First-principles data

An O atom (bonded to 3 In; 3.19 Å from the defect) at interstitial H (charge -1; as H on metal; nearest metals In at 1.7 Å, In at 3.1 Å, In at 3.1 Å, In at 3.2 Å and In at 3.5 Å) in non-crystalline In2O3 was studied in HSE06 on r²SCAN geometries (remark: such values missed their lab check; a learned potential made the glass; usually not the lowest form at this charge; includes a lasting rearrangement of the glass), where its quadrupole coupling C_Q of ¹⁷O equals 4.37 MHz. An O atom (bonded to 1 In, 1 Ga and 1 Zn; 2.74 Å from the defect) at an O vacancy holding two H (charge 0; as two H on metals; the missing O was bonded to 2 Ga and 1 Zn; nearest metals Zn at 1.7 Å, Ga at 1.9 Å, Ga at 2.1 Å, Ga at 3.1 Å and Zn at 3.3 Å) in In-Ga-Zn oxide (amorphous, 1:2:1 metal atomic ratio) was studied in r²SCAN (remark: such values missed their lab check; a learned potential made the glass), where its quadrupole coupling C_Q of ¹⁷O equals 5.01 MHz and its field-gradient asymmetry η equals 0.74. An O atom (bonded to 2 In and 2 Ga; 2.86 Å from the defect) at an O vacancy (charge 0; the missing O was bonded to 3 In and 1 Ga; nearest metals In at 1.7 Å, In at 2.0 Å, In at 2.4 Å, Ga at 2.4 Å and Ga at 3.4 Å) in a-InGaO (In:Ga = 1:1) was studied in LAK on r²SCAN geometries (remark: such values missed their lab check; a learned potential made the glass), where its quadrupole coupling C_Q of ¹⁷O equals -2.01 MHz. Within LAK on r²SCAN geometries, an O atom (bonded to 3 In and 1 Zn at 2.04 to 2.20 Å) in amorphous In-Ga-Zn oxide (In:Ga:Zn = 2:3:1) (defect-free, quenched sample 7) (remark: such values missed their lab check; a learned potential made the glass; the sign means little, as η is near 1) is found to have a quadrupole coupling C_Q of ¹⁷O of -1.80 MHz.